Within HSE06 hybrid DFT, tetragonal TiNbZn2 (P4/mmm) (+1% uniaxial strain along [100]) is found to have a density of states within about 0.2 eV of the Fermi energy of 0.477 states/eV per atom, a mean Fermi speed of 5.133 10⁵ m/s, an E(ε) − E(0) of 0.667 meV atom⁻¹ and a tension-positive uniaxial stress of 1.458 GPa.